Crystal	Case	Functional	Remark	ΔBE(In 3d) relative to the In mean in the defect-free film [eV]
amorphous phase of InGaZnO<sub>4</sub> (3 K/ps quench)	In atom (neighbours O at 2.08, 2.12, 2.22 and 2.55 Å; H at 1.73 Å; nearest metal Zn at 3.09 Å; 1.73 Å from the defect) at an O vacancy holding two H (charge 0; as two H on metals; the missing O was bonded to 1 In, 1 Ga and 1 Zn; nearest metals Zn at 2.1 Å, In at 2.1 Å, Zn at 2.7 Å, Ga at 3.0 Å and Ga at 3.1 Å)	HSE06 ΔSCF on r2SCAN geometries	not checked against measurements; a learned potential made the glass	0.01